Computed values

DFT (PBEsol) gives a thin (001)-oriented layer of ScN (t ≈ 11 Å, outermost Sc atoms replaced with In) an electron affinity of 3.9 eV.
DFT (PBEsol) predicts that the (100) facet of SrPbHf2O6 (I-42m) (film 8.6 angstroms in thickness) has an electron affinity of 2.8 eV.
DFT-LDA gives a freestanding sheet of rhombohedral Bi2Se3 (R-3m) (2-layer slab) an electron affinity of 5.2 eV.
DFT (PBEsol) gives the (100) facet of ordered PbSe0.6Te0.4 (C2/m) (film 19.1 angstroms in thickness) an electron affinity of 4.1 eV.
In experiments on NaCl (rock salt, Fm-3m), the electron affinity is 0.5 eV (single crystal, from lowering of Na work function at Na colloids in NaCl, photoconductivity versus photoemission threshold). MS2 gives the (110) surface of rock-salt NaCl (Fm-3m) (16.1 Å film) an electron affinity of 1.6 eV.
r²SCAN+rVV10 predicts that a freestanding sheet of ZrSSe (P-3m1) (2-layer slab) has an electron affinity of 5.8 eV.
TPSS gives a thin (11-20)-oriented layer of K2PtC2 (thickness t ≈ 10 Å (ordered-cell indices), Cs substitution at the outermost K sites) an electron affinity of 0.9 eV.
vdW-DF gives the (010) facet of SnGe2SeTe2 (P3m1) (film 4.2 angstroms in thickness) an electron affinity of 3.9 eV.
DFT (PBEsol) predicts that the (001) facet of HfSnO4 (P2_1/m) (film 13.6 angstroms in thickness) has an electron affinity of 4.7 eV.
DFT (PBEsol) gives the (11-20) facet of CsLuS2 (R-3m) (film 5.9 angstroms in thickness) an electron affinity of 2.1 eV.
rev-vdW-DF2 predicts that a sheet of HfSn2S5Se (Cm) (2 layers) (remark: doubtful) has an electron affinity of 5.7 eV.
DFT (PBEsol) gives the (110) facet of ordered PbS0.2Se0.8 (I4/mmm) (film 6.1 angstroms in thickness) an electron affinity of 3.2 eV.
Experimentally, AlN (wurtzite, P63mc) has an electron affinity of 1.9 eV (298 K). PBE+D3 predicts that the (10-10) surface of wurtzite AlN (P63mc) (10.8 Å film) has an electron affinity of 3.0 eV.
HSE06@PBE predicts that the neutral sulfur vacancy in a sheet of GaS (calculated in a cell of 36 atoms) has an electron affinity of 4.6 eV.
PBE0@PBE predicts that the (100) facet of rutile GeO2 (film 8.9 angstroms in thickness) has an electron affinity of 5.4 eV.
DFT-LDA gives a sheet of CdInAlS4 (R3m) (1 layer) (remark: doubtful) an electron affinity of 4.7 eV.